Calculated properties

Task: estimate the CCSD(T)//ωB97X-D3(BJ) result for gaseous CH2NMe2 (name: dimethylaminomethyl radical) (remark: not checked against measurements; the ion is at best metastable).
Answer: anion vertical detachment energy 0.26 eV

Task: estimate the r²SCAN-D4//ωB97X-D3(BJ) result for gaseous SiH2(NMe3) (name: dihydrido(trimethylamine)silicon) (remark: not checked against measurements; the ion is at best metastable).
Answer: anion vertical detachment energy (the anion is in loosely held pieces) 1.45 eV

Q: What does r²SCAN-D4//ωB97X-D3(BJ) give for gaseous TiOI (name: iodooxotitanium) (remark: not checked against measurements; an electronic state is unsure; probably a little low, as the bonds to iodine come out too short)?
A: The anion vertical detachment energy is 1.73 eV.

Task: estimate the r²SCAN-D4//ωB97X-D3(BJ) result for gaseous SiF3(NEt2) (name: (diethylamino)trifluorosilane) (remark: not checked against measurements; the ion is at best metastable).
Answer: anion vertical detachment energy 1.73 eV

Task: estimate the r²SCAN-D4//ωB97X-D3(BJ) result for gaseous HfBr(NMe2)3 (name: bromotris(dimethylamido)hafnium) (remark: not checked against measurements; the ion is at best metastable).
Answer: anion vertical detachment energy 1.06 eV

Task: estimate the r²SCAN-D4//ωB97X-D3(BJ) result for gaseous AlH(NMe3) (name: hydrido(trimethylamine)aluminium) (remark: not checked against measurements; more diffuse functions might bind the anion more; the ion is at best metastable).
Answer: anion vertical detachment energy (the anion is in loosely held pieces) 0.49 eV

Task: estimate the ωB97M-V//ωB97X-D3(BJ) result for gaseous c-C4F6 (name: hexafluorocyclobutene) (remark: not checked against measurements).
Answer: anion vertical detachment energy 2.19 eV

Task: estimate the PBE0-D3(BJ)//ωB97X-D3(BJ) result for gaseous CH2=CHCN (name: acrylonitrile) (remark: not checked against measurements; more diffuse functions might bind the anion more; the ion is at best metastable).
Answer: anion vertical detachment energy 0.24 eV

Q: What does ωB97M-V//ωB97X-D3(BJ) give for gaseous MoCp(OH)2 (name: (cyclopentadienyl)dihydroxomolybdenum) (remark: not checked against measurements)?
A: The anion vertical detachment energy is 1.02 eV.

Q: What does B2GP-PLYP-D3(BJ)//ωB97X-D3(BJ) give for gaseous FeS2 (name: iron disulfide) (remark: not checked against measurements)?
A: The anion vertical detachment energy is 3.88 eV.

Q: What does CCSD(T)//ωB97X-D3(BJ) give for gaseous RhCl2(OH) (name: dichloro(hydroxo)rhodium) (remark: not checked against measurements)?
A: The anion vertical detachment energy is 3.87 eV.

Task: estimate the ωB97M-V//ωB97X-D3(BJ) result for gaseous WCp(CO) (name: carbonyl(cyclopentadienyl)tungsten) (remark: not checked against measurements; a ground state's spin is unsure; spin-contaminated; not a one-electron transition, so may not be a spectrum's first strong band; the ion may have a lower form).
Answer: anion vertical detachment energy 1.02 eV

Q: What does ωB97M-V//ωB97X-D3(BJ) give for gaseous SiF3(SMe) (name: trifluoro(methanethiolato)silane) (remark: not checked against measurements; spin-contaminated)?
A: The anion vertical detachment energy (the anion is in loosely held pieces) is 4.34 eV.

Q: What does B2GP-PLYP-D3(BJ)//ωB97X-D3(BJ) give for gaseous ZrF(NMe2) (name: (dimethylamido)fluorozirconium) (remark: not checked against measurements)?
A: The anion vertical detachment energy is 0.72 eV.

Task: estimate the ωB97M-V//ωB97X-D3(BJ) result for gaseous SbI2 (name: antimony diiodide) (remark: not checked against measurements; a ground state's spin is unsure; probably a little low, as the bonds to iodine come out too short).
Answer: anion vertical detachment energy 3.60 eV

Task: estimate the ωB97M-V//ωB97X-D3(BJ) result for gaseous PtOF (name: fluorooxoplatinum) (remark: not checked against measurements).
Answer: anion vertical detachment energy 3.56 eV

Task: estimate the CCSD(T)//ωB97X-D3(BJ) result for gaseous Mn(CO)3 (name: tricarbonylmanganese) (remark: not checked against measurements; a ground state's spin is unsure; spin-contaminated).
Answer: anion vertical detachment energy 1.58 eV

Q: What does B2GP-PLYP-D3(BJ)//ωB97X-D3(BJ) give for gaseous 4-MeOC6H4NH2 (name: 4-methoxyaniline) (remark: not checked against measurements; spin-contaminated; the ion is at best metastable)?
A: The anion vertical detachment energy (the anion is in loosely held pieces) is 2.58 eV.

Task: estimate the r²SCAN-D4//ωB97X-D3(BJ) result for gaseous ZnEt2(OMe2) (name: (dimethyl ether)diethylzinc) (remark: not checked against measurements; more diffuse functions might bind the anion more; the ion is at best metastable).
Answer: anion vertical detachment energy (the anion is in loosely held pieces) 0.36 eV

Task: estimate the ωB97M-V//ωB97X-D3(BJ) result for gaseous OsF (name: osmium monofluoride) (remark: not checked against measurements).
Answer: anion vertical detachment energy 2.17 eV

Task: estimate the B2GP-PLYP-D3(BJ)//ωB97X-D3(BJ) result for gaseous BaI (name: barium monoiodide) (remark: not checked against measurements; probably a little low, as the bonds to iodine come out too short).
Answer: anion vertical detachment energy 0.99 eV

Task: estimate the r²SCAN-D4//ωB97X-D3(BJ) result for gaseous iPr (name: isopropyl radical) (remark: not checked against measurements; more diffuse functions might bind the anion more; the ion is at best metastable).
Answer: anion vertical detachment energy 0.01 eV

Q: What does CCSD(T)//ωB97X-D3(BJ) give for gaseous Me2SO2 (name: dimethyl sulfone) (remark: not checked against measurements; the ion is at best metastable)?
A: The anion vertical detachment energy (the anion is in loosely held pieces) is 2.94 eV.

Q: What does ωB97M-V//ωB97X-D3(BJ) give for gaseous NiO2 (name: nickel dioxide) (remark: not checked against measurements; the double hybrid and the other functionals disagree; a ground state's spin is unsure; spin-contaminated)?
A: The anion vertical detachment energy is 3.24 eV.

Q: What does B2GP-PLYP-D3(BJ)//ωB97X-D3(BJ) give for gaseous FeCl (name: iron monochloride) (remark: not checked against measurements)?
A: The anion vertical detachment energy is 1.53 eV.

Q: What does PBE0-D3(BJ)//ωB97X-D3(BJ) give for gaseous FeBr (name: iron monobromide) (remark: not checked against measurements)?
A: The anion vertical detachment energy is 1.63 eV.

Task: estimate the CCSD(T)//ωB97X-D3(BJ) result for gaseous CH2=C=O (name: ketene) (remark: not checked against measurements; the ion is at best metastable).
Answer: anion vertical detachment energy 0.84 eV

Task: estimate the r²SCAN-D4//ωB97X-D3(BJ) result for gaseous BCl2(NHtBu) (name: (tert-butylamino)dichloroborane) (remark: not checked against measurements; the ion is at best metastable).
Answer: anion vertical detachment energy 1.24 eV

Task: estimate the ωB97M-V//ωB97X-D3(BJ) result for gaseous CoO2 (name: cobalt dioxide) (remark: not checked against measurements; the double hybrid and the other functionals disagree; spin-contaminated; lacks the spin-orbit correction).
Answer: anion vertical detachment energy 3.33 eV

Q: What does B2GP-PLYP-D3(BJ)//ωB97X-D3(BJ) give for gaseous GaH3(NH3) (name: amminetrihydridogallium) (remark: not checked against measurements; the ion is at best metastable)?
A: The anion vertical detachment energy (the anion is in loosely held pieces) is 1.07 eV.

Task: estimate the ωB97M-V//ωB97X-D3(BJ) result for gaseous TeCl(NH2) (name: amidochlorotellurium) (remark: not checked against measurements; spin-contaminated).
Answer: anion vertical detachment energy 3.11 eV

Task: estimate the ωB97M-V//ωB97X-D3(BJ) result for gaseous RuF2Cl2 (name: dichlorodifluororuthenium) (remark: not checked against measurements).
Answer: anion vertical detachment energy 4.95 eV